Calculated properties

Compound, System, Functional, Remark, Wall thickness 2ξ for a tanh profile [angstrom]
tetragonal PbTiO3 with a 180° domain wall parallel to (110), held at its room-temperature lattice, r2SCAN, the same calculation in r2SCAN+rVV10 missed its lab check, 2.8
(10-10)-oriented 180° wall in LiNbO3 (R3c), X domain wall under a biaxial strain of +2% normal to the polar axis, r²SCAN+rVV10, -, 2.2